First-principles data

β-Si3N4(0001) surface terminated with 6.0 NH2 and 6.0 NH per nm², band of the symmetric N-H stretch of weakly hydrogen-bonded NH2 bonded to Si (2 modes per cell) at the reacting site after the step N-H* + SiPh(OMe)3 → N-SiPh(OMe)2* + MeOH, simulation cell of 1.5 nm² by rev-vdW-DF2 (remark: not checked against measurements; the product may have lower forms) -> infrared intensity (per cell, field normal to the surface) 14 km/mol
α-cristobalite SiO2(101) with 4.9 single silanols per nm², band of the Si-O stretch of O bonded to Hf and Si (mixed with the Hf-O stretch of O bonded to Hf and Si; one mode per cell) at the reacting site before the step Hf-O-H* + SiMe3(NMe2) → Hf-O-SiMe3* + HNMe2 (earlier: HfCl4 binds at O-H and loses Cl as HCl, then H2O replaces the grafted group's Cl with OH, releasing HCl (three times)), 1.6 nm² cell by PBEsol (remark: not checked against measurements) -> infrared intensity (per cell, field normal to the surface) 340 km/mol